First-principles data

Formula & Space group & Functional & Enthalpy of formation [eV atom⁻¹] \\
\hline
K2AgVSe4 & Fddd & r²SCAN+rVV10 & -0.99 \\
rhombohedral PbCdF$_6$ & R$\bar{3}$, #148 & r2SCAN meta-GGA & -2.24 \\
monoclinic Si$_2$H$_2$Te & P2$_1$/m, #11 & r²SCAN+rVV10 & 0.01 \\
YCoH3 & Pm-3m & r2SCAN meta-GGA & -0.44 \\
tetragonal NaLi$_2$AlAs$_2$ & I$\bar{4}$2d, #122 & r2SCAN meta-GGA & -0.73 \\
rhombohedral SrSn$_2$P$_2$ & R$\bar{3}$m, #166 & vdW-DF3-opt2 & -0.59 \\
CsTa3Te3 & Immm & r²SCAN+rVV10 & -0.46 \\
skutterudite LaOs$_4$Sb$_{12}$ & - & r2SCAN meta-GGA & -0.26 \\